Calculated properties

formula & symmetry & system & functional & remark & result \\
\hline
AuGa(110) surface & Pnma, orthorhombic & 4.7 Å film & SG4 & doubtful: it includes the strain energy of another functional's geometry & E$_{surf}$ 0.99 J/m2 \\
Mg$_7$In & Fm$\bar{3}$m, cubic & - & r2SCAN+D3(BJ)-ATM & doubtful & average DOS within approximately ±0.4 eV of the Fermi level 0.369 states/eV per atom \\
Ru$_2$Co$_2$NiSi$_{10}$(110) surface & C2/m, monoclinic & 9.1 Å film & DFT-r2SCAN & - & E$_{surf}$ 1.84 J/m2 \\
Be$_2$SnPbSb$_4$ & I$\bar{4}$, tetragonal & - & DFT (LDA) & - & average DOS within approximately ±0.4 eV of the Fermi level 0.130 states/eV per atom \\
SrMg$_2$Rh(001) surface & Cmcm, orthorhombic & 12.0 Å film & DFT-PBEsol & - & electron work function 3.30 eV \\
Cs4ZnAs2 & R-3m & (11-20) surface, 6.2 Å film & HISS+SOC & - & calculated direct band gap 0.988 eV \\
FrNa2SbS4 & I-42m & - & DFT-HSE06 & - & calculated width of the largest electronic gap close to E$_F$ 3.455 eV; calculated energy gap between occupied and unoccupied states 3.455 eV \\
TaNb2W2Mo & Cmmm & (100) surface, 9.6 Å film & r2SCAN+SOC & - & average DOS within approximately ±0.2 eV of the Fermi level 1.108 states/eV per atom \\